Calculated properties

r²SCAN+rVV10 predicts that HCl-covered Ge(110):H (one H atop each top-layer Ge atom, 2.9 adsorbed HCl per nm²) (1.36 nm² cell) (remark: a rebuilt layer, which a real surface needn't reach; from a provisional projection) has a mean Cl-Ge ICOHP for added Cl bonded to 1 Ge of -5.94 eV and a mean BO(Cl–Ge) by ICOBI, added Cl bonded to 1 Ge of 0.84.